| crystal | symmetry | case | functional | remark | result |
|---|---|---|---|---|---|
| monoclinic HfO2 | - | (V_O–Y_Hf) defect complex, O site with 3 Hf ligands, mean bond length 2.08 Å, net spin moment 0 μB when the charge is -1 and 1 μB when it is -2 | HSE06 + one-dimensional multiphonon theory | the pair isn't bound at some charges; such values missed their lab check badly, and real capture can be far faster | direct multiphonon-emission cross section for conduction-band electron capture at 300 K, q = -1 1e-18 cm²; direct multiphonon-emission cross section for conduction-band electron capture at 150 K, q = -1 3.3e-20 cm²; direct multiphonon-emission cross section for conduction-band electron capture at 450 K, q = -1 5.5e-18 cm²; C_n (300 K, direct multiphonon capture, defect charge q = -1 before capture) 9.6e-12 cm³/s; local Arrhenius activation energy of the electron-capture cross-section σ_n at about 300 K, trap charge -1 before capture 0.12 eV |
| monoclinic Hf0.5Zr0.5O2 (P21/c) alloyed with Ca and Ta at 3.12% and 6.25% of the metal sites, respectively | - | unstressed, disorder represented by a single Zr15Hf14Ta2CaO64 quasirandom cell | r²SCAN+rVV10 | not checked against measurements | average high-frequency dielectric constant ε_∞ 4.77 |
| amorphous 10:1:1 indium-gallium-zinc oxide | - | In atom (neighbours O at 2.11, 2.17, 2.20 and 2.26 Å; H at 1.92 Å; nearest metal In at 3.16 Å; 1.92 Å from the defect) at interstitial H (charge -1; as H on metal; nearest metals In at 1.9 Å, In at 2.0 Å, Zn at 2.5 Å, In at 3.0 Å and In at 3.6 Å) | HSE06 ΔSCF on r²SCAN geometries | not checked against measurements; a learned potential made the glass; usually not the lowest form at this charge; without the cell's charged background, about 0.2 eV higher per unit of positive charge | ΔE_B(In 3d) with respect to the pristine-film In average 0.27 eV |
| CoSi2 | No. 225 | CaF2-type lattice under a superposed triaxial tension of 2 GPa, sheared in the (001) plane in the [110] direction, other stresses relaxed, referenced to the hydrostatic state | DFT-r2SCAN | not checked against measurements; the structure may change to another form before the highest stress; in r2SCAN an instability sets in before the peak | theoretical shear strength at the first true-stress peak 28.3 GPa; engineering shear strain at peak shear stress 38.5 % |